## NiS (Fm$\bar{3}$m)
r²SCAN+rVV10 results
density: 5.44 g/cm³
cohesive energy: 4.46 eV/atom
states at Fermi level: 0.037 per eV per atom
measured: NiS (millerite, R3m): density 5.41 g/cm³, cohesive energy 4.12 eV per atom

## LaCr$_{3}$As$_{3}$ (Pnma)
r²SCAN+rVV10 results
density: 5.93 g/cm³
energy above competing phases: 160 meV/atom
cohesive energy: 4.12 eV/atom
states at Fermi level: 0.50 per eV per atom

## Ni$_{2}$Pd$_{13}$ (P$\bar{1}$)
r²SCAN results
density: 11.43 g/cm³
energy above competing phases: 12 meV/atom
cohesive energy: 4.17 eV/atom
states at Fermi level: 1.05 per eV per atom

## Mg$_{2}$Pd$_{3}$Ti$_{2}$O$_{12}$ (P$\bar{1}$)
r²SCAN+U results
density: 5.17 g/cm³
energy above competing phases: 50 meV/atom